Simulation summary

compound & space group & system & theory & remark & result \\
\hline
TiN(001)/a-ZrO2/TiN(001) stack with 5.2 extra O atoms per nm² & - & interstitial O (1.7 Å into the amorphous ZrO2 from the electrode's outer plane; nearest its centre are O at 0.0 Å, Ti at 1.9 Å and Zr at 2.0 Å) in a stack & PBEsol on r²SCAN geometries & atoms' shifts narrowly missed their lab check; one small model of the interface; includes a wider rearrangement of the stack; atoms move off their sites & defect-induced initial-state Ti 2p CLS of a single atom at 1.9 Å from the centre of the defect 0.29 eV; defect-induced initial-state Zr 3d CLS of a single atom at 2.0 Å from the centre of the defect -0.48 eV; defect-induced initial-state Ti 2p CLS of a single atom at 2.1 Å from the centre of the defect 0.30 eV; defect-induced initial-state N 1s CLS of a single atom at 2.4 Å from the centre of the defect -0.18 eV; initial-state O 1s core-level shift (CLS) in binding energy due to the defect for a single atom at 2.5 Å from its centre (lower in value of 2 inequivalent sites there) -0.30 eV; initial-state ΔBE(O 1s) due to the defect (single atom, higher ΔBE of 2 site types 2.5 Å from defect center) -0.09 eV \\
peroxo defect of charge +2 arising from hole self-trapping in noncrystalline In-Ga oxide (In:Ga molar ratio 1:5) & - & in a few-Å radius around an O site at the VB edge, original nearest neighbors Ga 1.82 Å, Ga 2.07 Å, In 2.08 Å & DD-PBE0 & a learned potential made the glass; not checked against measurements, and a related check on crystals missed; a single hole may be bound too weakly; one site in one model; a lower form of another sort isn't counted & U_eff -0.24 eV \\
low-density amorphous InGaZnO4 (5.24 g/cm³) & - & O atom (neighbours Ga at 1.80 Å (which has 4 O), Ga at 1.94 Å (5 O), Zn at 1.99 Å (3 O); 3.05 Å from the defect) at interstitial H (charge -1; as H on metal; nearest metals Zn at 1.7 Å, Zn at 1.8 Å, Zn at 3.5 Å, Ga at 3.6 Å and In at 3.7 Å) & HSE06 on r²SCAN geometries & such values missed their lab check; a learned potential made the glass; usually not the lowest form at this charge; includes a lasting rearrangement of the glass; the sign means little, as η is near 1 & ¹⁷O quadrupole coupling constant (C_Q) 4.92 MHz; asymmetry ηQ of the quadrupole coupling tensor 0.91 \\
clean Mo(110) surface & - & bis(ethylbenzene)molybdenum adsorbed on a full inhibitor layer of acetylacetone (enol) (bound by Hacac → C5H7O2* + ½ H2; 3.3 per nm²), slab cell with a surface area of 1.54 nm² & optB88-vdW//r²SCAN+rVV10 & not checked against measurements & energy change on adsorption of the intact molecule (negative if bound) -0.93 eV \\
Si2N2O & Cmc21 & Sn on Si's site, net spin 1 μB at charge -1 and 0 μB at charge -2 & DD-r²SCAN & one charge is never the lowest (negative U); such values missed their lab check & E(q = -1, Req of q = -2) − E(q = -1, Req of q = -1) 2.27 eV; E(q = -2, Req of q = -1) − E(q = -2, Req of q = -2) 1.98 eV \\
reaction HCl + InCl2(NH2)(H2O) → NH3 + InCl3(H2O) in aqueous solution & - & solutes in molecular (undissociated) form, 1 M in pure water, implicit solvation only & r²SCAN-D4/SMD//B3LYP-D4 & checked against only a few measurements & ΔrG(25 °C) -36.3 kJ/mol \\
an isolated pair of neutral La and Pt atoms & - & lowest electronic state found, head-on collision, by centre-of-mass energy & scalar-relativistic PBE0 & not checked against measurements; lacks spin-orbit coupling, which matters here & minimum interatomic separation R_min in a collision at 1 eV 1.799 angstrom; minimum interatomic separation R_min in a collision at 3 eV 1.752 angstrom; minimum interatomic separation R_min in a collision at 10 eV 1.643 angstrom; minimum interatomic separation R_min in a collision at 30 eV 1.477 angstrom; minimum interatomic separation R_min in a collision at 100 eV 1.244 angstrom \\
Gd-substituted AlN in the layered hexagonal phase, kept flat, with Gd at 8.33% cation-site occupancy & - & epitaxially strained to the (0001) plane of the wurtzite phase at +1% biaxial strain, single Al44Gd4N48 SQS & r²SCAN+rVV10 & - & effective number of nearest neighbors of Al 3.6; average first-shell bond length of Al 1.853 angstrom; effective number of nearest neighbors of Gd 4.5; average first-shell bond length of Gd 2.185 angstrom; effective number of nearest neighbors of N 3.4; average first-shell bond length of N 1.857 angstrom \\